Compound & System & Theory & Remark & Result \\
\hline
GaP(110) surface without adsorbates & reaction Te (adatom) + P (top layer) → Te (top layer) + P (adatom) (an adatom's exchange into the top layer), 1.25 nm² surface cell & r2SCAN+rVV10 & not checked against measurements & net energy change on reaction, ΔE 0.58 eV \\
InN(10-10) surface without adsorbates & reaction Si2H6(g) → SiH3* + SiH3* (dissociative adsorption; SiH3 goes to the N atom and SiH3 to the In atom) at two bonded surface atoms (bare In and bare N), 1.61 nm² surface cell & HSE06-D3(BJ)//r2SCAN+rVV10 & not checked against measurements & energy change on going from the separated reactants to the product -3.37 eV \\
H2O(ads) → OH(ads) + H(ads) on RuAl(110) with mixed Al/Ru termination & - & RPBE//rev-vdW-DF2 & not checked against measurements & energy change of the surface reaction, each species adsorbed on its own -0.63 eV \\
the reaction CH3N(CH2)CH2CH2N* → CH2N(CH2)CH2CH2N* + H* on Al-terminated Ni2Al3(10-11) & - & r2SCAN+rVV10//rev-vdW-DF2 & not checked against measurements & energy change of the surface reaction, each species adsorbed on its own -0.16 eV \\
CuCl(110) facet & ligand transfer Cl* + Zn(C2H5)2 → C2H5* + ZnCl(C2H5), which hands C2H5 to a top Cu atom (originally bonded to 3 Cl), 1.60 nm² surface cell & ωB97M-V//r2SCAN+rVV10 & not checked against measurements; the whole slab distorted, so it may not be the real surface & ΔE_rxn (separated reactants → separated products, lowest-energy surface configuration found) 0.22 eV \\
the reaction H2O* + I* → HI* + OH* on Mo(321) precovered with 6.3 I per nm² & 1.11 nm² cell & optB88-vdW//rev-vdW-DF2 & not checked against measurements; an adsorbed state may be short-lived & energy change of the surface reaction, each species adsorbed on its own 0.67 eV \\
otherwise clean Si(001)-2×1 with one P atom in the nearest like top site not bonded to the site & reaction SiH2Cl* → SiH2* + Cl* (decomposition of an adsorbed fragment; the group's Cl moves to a surface Si atom that is three or more bonds from its site, and its Si atom bonds to a surface Si atom that is two bonds from its site) at the two atoms of one dimer (Si-SiH2Cl and Si-Cl), 2.36 nm² surface cell & rev-vdW-DF2//r2SCAN+rVV10 & not checked against measurements; a state with two lone dangling bonds may have a lower, spin-polarized form; its electronic state is in doubt; the reference surface relaxed to a lower form & net energy change on reaction, ΔE -0.29 eV \\
O2* → 2O* step on Ir(211) precovered with hexafluoroacetylacetonate (hfac) at 1.6 per nm² & 1.82 nm² cell, hfac: hexafluoroacetylacetonate & optB88-vdW//rev-vdW-DF2 & not checked against measurements & energy change of the surface reaction, each species adsorbed on its own -1.99 eV \\